Computed values

compound  space group  case  theory  result
zircon-type YbVO<sub>4</sub>  -  -  PBEsol+U  density of states N(E) averaged over approximately E<sub>F</sub> ± 0.4 eV 1.318 states/eV per atom; spin polarisation in the vicinity of the Fermi level -87.61 %; maximum atom-resolved spin moment 0.850 μB
La-Pd-In compound LaPd<sub>3</sub>In<sub>2</sub>  P6<sub>3</sub>/mmc, #194  -  r2SCAN meta-GGA  density of states N(E) averaged over approximately E<sub>F</sub> ± 0.4 eV 0.494 states/eV per atom
Mo-Cr compound MoCr<sub>2</sub>  Fd-3m, #227  neutral Mo-on-Cr antisite defect, 24-atom simulation cell  SCAN  density of states N(E) averaged over approximately E<sub>F</sub> ± 0.4 eV 1.171 states/eV per atom
Ir-Ga-Al compound Ir<sub>5</sub>GaAl<sub>4</sub>  P4/mmm, #123  neutral Ga-on-Ir antisite defect (site 1 of 3), 40-atom simulation cell  r2SCAN meta-GGA  density of states N(E) averaged over approximately E<sub>F</sub> ± 0.4 eV 0.350 states/eV per atom